Computed values

## low-density a-InGaZnO4 model with ρ = 5.53 g·cm⁻³, H atom (neighbours In at 1.80 Å (which has 5 O), In at 1.95 Å (5 O); nearest O at 2.52 and 2.75 Å) at an O vacancy holding one H (charge -1; as H on metal; the missing O was bonded to 2 In and 1 Zn; nearest metals In at 2.0 Å, In at 2.1 Å, Zn at 2.7 Å, Zn at 3.5 Å and In at 3.6 Å)
r2SCAN results
remark: such values missed their lab check, which had only other elements; a learned potential made the glass; it may ionize in a larger cell; metals trap two of the electrons, and in HSE06 such forms are almost never as stable as charge +1
²H quadrupole coupling constant C_Q: 0.079 MHz
EFG asymmetry parameter η: 0.06

## adlayer of dmap on Cu(111), 0.9 nm² cell, dmap: 1-dimethylamino-2-propoxide
rev-vdW-DF2 results
remark: not checked against measurements
mean formation energy per adsorbate at 1.1 per nm², referenced to CH4(g), H2O(g), NH3(g) and H2(g): 3.64 eV
mean formation energy per adsorbate at 2.2 per nm², referenced to CH4(g), H2O(g), NH3(g) and H2(g): 3.89 eV
mean formation energy per adsorbate at 3.3 per nm², referenced to CH4(g), H2O(g), NH3(g) and H2(g): 4.11 eV
mean formation energy per adsorbate at 4.4 per nm², referenced to CH4(g), H2O(g), NH3(g) and H2(g): 4.36 eV

## CuI [P63mc, No. 186]
r²SCAN+rVV10//rev-vdW-DF2 results
remark: not checked against measurements
Gibbs free energy of formation at 200 °C from solid Cu and I2 gas at 1 bar (harmonic approximation): -0.223 eV/atom
Gibbs free energy of formation at 300 °C from solid Cu and I2 gas at 1 bar (harmonic approximation): -0.192 eV/atom
Gibbs free energy of formation at 400 °C from solid Cu and I2 gas at 1 bar (harmonic approximation): -0.162 eV/atom

## B1 YS
RPBE results
remark: not checked against measurements
electron-phonon interaction constant lambda: 0.815
transport electron-phonon coupling constant λtr: 1.18
logarithmically averaged phonon energy ħω_log: 12.8 meV

## Nb2N [P-31m, No. 162], bound H–vacancy pair, with the vacancy on the N site,, the lowest of the inequivalent N sites
r2SCAN results
remark: not checked against measurements
log₁₀(N_vac/N_host) for a trapped H fraction of 0.5 at T = 100 °C: -8.8
log₁₀(N_vac/N_host) for a trapped H fraction of 0.5 at T = 400 °C: -5.1
log₁₀(N_vac/N_host) for a trapped H fraction of 0.5 at T = 800 °C: -3.4

## β-phase Si3N4 (10-10) surface functionalized with NH2 at 4.5 groups/nm² and NH at 4.5 groups/nm², etch step (*N)3Si(NH2) + HF(g) → (*N)3SiF + NH3(g) (HF replacing NH2, with a neighbouring group of the surface as the proton's relay), 1.32 nm² cell
rev-vdW-DF2//r²SCAN+rVV10 results
remark: not checked against measurements
binding energy of the reactant to the surface (negative if bound): -0.86 eV
overall reaction energy (isolated reactants to isolated products): -1.03 eV
ΔE_rxn from isolated reactants to adsorbed products (before desorption): -1.40 eV
desorption energy E_des of the volatile product: 0.37 eV

## Si-N cleavage reaction in silicon nitride wet etching by aqueous H2PO4⁻ (model cluster Si(OH)3-N(SiH3)2), 3 further explicit waters, etchant at 1 mol/L, an alternative to the lowest path found, associative path
ωB97M-V/SMD//B3LYP-D4 results
remark: this method missed its lab check; ωB97M-V's Si-N barriers are far below those from measured etch rates
Gibbs energy of activation at 25 °C taken as the largest increase from the reactants or any preceding minimum: 71.5 kJ/mol

## loss of one I atom from adsorbed TiI3 to the N/Ti-terminated TiN(100) surface, leaving TiI2* and I*
harmonic transition-state theory on RPBE//rev-vdW-DF2 results
remark: the saddle has no imaginary mode on a rigid slab
base-10 logarithm of the forward reaction rate constant in s⁻¹ at 200 °C: 6.8
base-10 logarithm of the forward reaction rate constant in s⁻¹ at 300 °C: 7.8
base-10 logarithm of the forward reaction rate constant in s⁻¹ at 400 °C: 8.5
log10 of the reverse rate constant in s⁻¹ at 300 °C, per site at unit coverages: 10.1

## gaseous NiCl2(NCMe)⁺, doublet, cation of: (acetonitrile)dichloronickel
ωB97M-V//ωB97X-D3(BJ) results
remark: spin-contaminated
quartet–doublet electronic energy gap (EQ − ED): 0.21 eV

## an N vacancy in a stack of monoclinic HfO2(001) between TiN(111) electrodes, 3.5 Å inside the electrode from interface 1, at a site bonded to 6 Ti, 6.3×10¹³ per cm²
HSE06 results
remark: one site in one model; only its sign was checked against measurements
electron Schottky barrier shift (positive if the effective work function rises): 0.00 eV

## Si-I, substitutional N
r²SCAN with HSE06 band edges results
remark: this method missed its lab check
(0/-) acceptor level above the valence band: 0.96 eV
(0/-) acceptor level below the conduction band: 0.18 eV

## CH3NH* dissociation into CH3* and NH* on the Si/Ti-terminated Ti5Si3(0001) surface
rev-vdW-DF2 results
remark: the program warned about an electronic state
breaking C-N bond distance at the TS: 1.95 Å
absolute value of the transition-state imaginary frequency, frozen slab: 576 cm-1
net Bader charge of the adsorbate at the transition state: -0.91 e
change in forward activation energy on including zero-point energy: -0.11 eV

## pristine Mo(110), surface Mo atom (bonded to 10 Mo, and to Cl of the adsorbate; level with the adsorbate-free surface's top heavy atom; one of 6 alike) beside reacted GaCl3 (split into Ga (on Mo) and 3 × Cl (on Mo)), coverage 0.89 per nm²
r²SCAN+rVV10 results
remark: other products may be lower
shortest Mo–Mo bond length: 2.64 Å
largest bond length d(Mo–Mo): 3.15 Å
molybdenum–chlorine bond distance to the adsorbate: 2.50 Å

## isolated neutral Cl–Ru diatomic system, lowest electronic state found
scalar-relativistic r²SCAN results
highest occupied molecular orbital (HOMO) energy at r = 2 Å: -4.74 eV

## reaction Ru(Cp)* → Ru* + (Cp)* on Ru(10-15)
r²SCAN+rVV10//rev-vdW-DF2 results
remark: the same calculation in rev-vdW-DF2 missed its lab check
activation energy (Ea) relative to the adsorbed reactant state: 1.13 eV

## gas-phase reaction CuH → Cu + H
a collision-limit estimate on r²SCAN-D4//PBE0-D3(BJ) results
remark: not checked against measurements
common logarithm of an upper bound on the high-pressure-limit rate constant in s⁻¹ at 200 °C: -15.6
common logarithm of an upper bound on the high-pressure-limit rate constant in s⁻¹ at 300 °C: -10.3
common logarithm of an upper bound on the high-pressure-limit rate constant in s⁻¹ at 400 °C: -6.5